First-principles data

compound, symmetry, system, functional, remark, result, expt.
ordered GaSb0.75P0.25, P-43m, "neutral Ga vacancy defect, supercell of 32 atoms", GGA-PBE, doubtful, density of states N(E) averaged over approximately EF ± 0.4 eV 0.286 states/eV per atom, -
TaYBe2Si2, P-3m1, "substitutional Lu impurity at the Y site, 1/4 substitution", PW91, -, density of states N(E) averaged over approximately EF ± 0.4 eV 0.213 states/eV per atom, -
PdSe2, Pa-3, -, r²SCAN, -, density of states N(E) averaged over approximately EF ± 0.4 eV 0.566 states/eV per atom, -
AlB2, P6/mmm, "substitutional Pb impurity at the Al site, 1/18 substitution", LAK, -, density of states N(E) averaged over approximately EF ± 0.4 eV 0.102 states/eV per atom, -
Co3Ti3GeSi2, P31m, "substitutional Ni impurity at the Si site, 1/6 substitution", TPSS, "doubtful: the average over energy may be far from the value at the Fermi level itself, and can even change the other way", density of states N(E) averaged over approximately EF ± 0.4 eV 0.743 states/eV per atom, -
Hf2Zr3CN4, Cm, "neutral Zr vacancy (site 1 of 3), 30-atom cell", LDA, -, density of states N(E) averaged over approximately EF ± 0.4 eV 0.259 states/eV per atom, -
CoFe4, I4/m, -, GGA-PBE, -, density of states N(E) averaged over approximately EF ± 0.4 eV 0.698 states/eV per atom; spin polarisation in the vicinity of the Fermi level -1.70 %; max. atomic spin moment ms 2.546 Bohr magnetons, -
In3La, Pm-3m, "neutral In-on-La antisite, supercell of 32 atoms", GGA-PBE, -, density of states N(E) averaged over approximately EF ± 0.4 eV 0.545 states/eV per atom, -
ordered In0.25Al0.75As, I4/mmm, -, GGA-PBEsol, -, density of states N(E) averaged over approximately EF ± 0.4 eV 0.407 states/eV per atom, -
WMoTa3C5, Imm2, -, GGA-PBE, -, density of states N(E) averaged over approximately EF ± 0.4 eV 0.428 states/eV per atom; G_Hill 196.5 GPa; Young's modulus (Voigt–Reuss–Hill average) 492.5 GPa; highest phonon frequency at q = 0 for the cell used in the calculation 672.1 cm-1, -
HgLa, P4/mmm, at a (001) biaxial strain of +3%, r²SCAN, -, density of states N(E) averaged over approximately EF ± 0.4 eV 1.106 states/eV per atom, -
MnP-type PtGe, Pnma, "(010) surface, 7.4 Å slab", GGA-PBE, -, density of states N(E) averaged over approximately EF ± 0.4 eV 0.460 states/eV per atom, -
Ta2S5, C2/m, -, LDA, -, density of states N(E) averaged over approximately EF ± 0.4 eV 0.287 states/eV per atom, -
Nb3Te4, P63/m, -, LDA, -, density of states N(E) averaged over approximately EF ± 0.4 eV 0.451 states/eV per atom, -
ZrMoIr2Si2, Pmn21, -, r²SCAN, -, density of states N(E) averaged over approximately EF ± 0.4 eV 0.507 states/eV per atom, -
In2AuCu2Ag3, Pmm2, -, PW91, -, density of states N(E) averaged over approximately EF ± 0.4 eV 0.284 states/eV per atom, -
ordered YCI0.5Br0.5, -, "substitutional P impurity at the Br site in a sheet, 1/4 substitution", GGA-PBE, -, density of states N(E) averaged over approximately EF ± 0.4 eV 0.272 states/eV per atom, -
SnInAuPd2, P3m1, "substitutional Fe impurity at the Pd site (next to 3 Au, 2 In, 3 Pd and 3 Sn), 1/12 substitution", GGA-PBEsol, -, density of states N(E) averaged over approximately EF ± 0.4 eV 0.460 states/eV per atom; spin polarisation in the vicinity of the Fermi level -11.55 %; max. atomic spin moment ms 1.883 Bohr magnetons, -
MoTiCN, P3m1, -, GGA-PBEsol, -, density of states N(E) averaged over approximately EF ± 0.4 eV 0.660 states/eV per atom, -
WHfO5, Pm, -, PW91, "doubtful: the average over energy may be far from the value at the Fermi level itself, and can even change the other way", density of states N(E) averaged over approximately EF ± 0.4 eV 0.037 states/eV per atom, -
VSiGe, F222, -, GGA-PBE, -, density of states N(E) averaged over approximately EF ± 0.4 eV 0.547 states/eV per atom, -
ZnPtZr2, P4mm, "substitutional Al impurity at the Zn site, 12.5% Al-doped", GGA-PBEsol, -, density of states N(E) averaged over approximately EF ± 0.4 eV 0.592 states/eV per atom, -
rhombohedral Sb, R-3m, "As substituting for Sb, 6.25% As", r²SCAN+SOC, "doubtful: the k-mesh, or the interpolation on it, may be too coarse", density of states N(E) averaged over approximately EF ± 0.4 eV 0.168 states/eV per atom, -
Ag, Fm-3m, -, PBE+D3(BJ), -, density of states N(E) averaged over approximately EF ± 0.4 eV 0.279 states/eV per atom; direction-averaged Drude plasma frequency 9.197 eV; ρ × λ (directional average) 8.394 10⁻¹⁶ Ω m², "plasma energy 9.1 eV (Drude, interband term separate)"
AgCa, Cmcm, "neutral Ca vacancy defect, supercell of 24 atoms", GGA-PBEsol, -, density of states N(E) averaged over approximately EF ± 0.4 eV 0.509 states/eV per atom, -
RhLi4H4, I4/m, "neutral Rh vacancy defect, supercell of 36 atoms", AM05, -, density of states N(E) averaged over approximately EF ± 0.4 eV 0.123 states/eV per atom, -
Al5GaN3As3, P3m1, "substitutional Hg impurity at the Al site (site 5 of 5), 20% Hg-doped", r²SCAN+rVV10, -, density of states N(E) averaged over approximately EF ± 0.4 eV 0.160 states/eV per atom, -
SnCdS3, R32, -, GGA-PBE, doubtful, density of states N(E) averaged over approximately EF ± 0.4 eV 0.029 states/eV per atom, -
Hf2CN, P4/mmm, -, WC, -, density of states N(E) averaged over approximately EF ± 0.4 eV 0.218 states/eV per atom, -
MnCoIn2, P4/mmm, -, GGA-PBEsol, -, density of states N(E) averaged over approximately EF ± 0.4 eV 1.028 states/eV per atom; spin polarisation in the vicinity of the Fermi level -50.95 %; max. atomic spin moment ms 3.247 Bohr magnetons, -
Nb2CN, P-3m1, "neutral C vacancy defect, 36-atom supercell at +2% (0001) epitaxial strain", GGA-PBE, -, density of states N(E) averaged over approximately EF ± 0.4 eV 0.439 states/eV per atom, -
ordered PtS0.5Se1.5, P2/m, -, LDA, -, density of states N(E) averaged over approximately EF ± 0.4 eV 0.237 states/eV per atom, -